{"formula": "O3SrTi", "sg": "P4/mmm, tetragonal", "case": "tantalum at the titanium position, 1-in-8 doping, with -0.75% equibiaxial strain parallel to (001)", "xc": "optB88-vdW", "calculated widest band gap in the vicinity of the Fermi level [eV]": 2.116, "calculated highest occupied to lowest unoccupied eigenvalue gap [eV]": 0.000, "experiment": "undoped O3SrTi (Pm-3m): band gap 3.2 eV (bulk)"}
{"formula": "B2BeMg2O6", "sg": "Pnn2, orthorhombic", "xc": "PW91", "remark": "doubtful: it includes the strain energy of another functional's geometry", "E_f [eV per atom]": -2.63}
{"formula": "PtSeTe", "sg": "P3m1, trigonal", "case": "neutral selenium vacancy defect, 27 atoms per supercell", "xc": "DFT-PBEsol", "remark": "doubtful: it relaxed to a cell whose proportions differ from the given one's by over 8%", "electronic density of states near the Fermi level (within about 0.4 eV) [states/eV per atom]": 0.361}
{"formula": "N3Ti2Zr", "sg": "Immm, orthorhombic", "xc": "PET-OMat-S (machine-learned potential)", "minimum optical phonon frequency ω_min at the Γ point (imaginary modes negative) [1/cm]": 161.5}
{"formula": "half-Heusler LiPZn", "case": "(110) surface plane, 10.2 Å thick film", "xc": "r2SCAN+D3(BJ)", "IP [eV]": 4.20}
{"formula": "IrCuAl4", "sg": "I422", "case": "Ga substituting for Al, 1 in 16", "xc": "DFT-r2SCAN", "lattice parameter along the a axis [Å]": 6.027, "unit-cell parameter c [Å]": 4.963, "average bond length at the dopant site (15 nearest neighbors) [Å]": 2.960, "volume change per atom [%]": 0.133}
{"formula": "NbWS4", "sg": "R3m", "case": "neutral W vacancy, 24-atom cell, from the pure elements", "xc": "PBE+D3(BJ)", "formation energy E_f [eV]": 6.26}
{"formula": "LiNaNbO6Ta", "sg": "R3, rhombohedral", "xc": "MACE-MPA-0 (machine-learned potential)", "C44 [GPa]": 47.60, "highest zone-center phonon frequency of the computed cell [1/cm]": 896.1, "excess enthalpy over a mechanical mixture of R3 NaLiTa2O6 and R3 NaLiNb2O6 [meV/atom]": -0.748, "Hill-averaged Poisson ratio": 0.259, "vL (polycrystal) [km s⁻¹]": 5.561, "transverse sound velocity vt of the polycrystalline aggregate [km s⁻¹]": 3.173}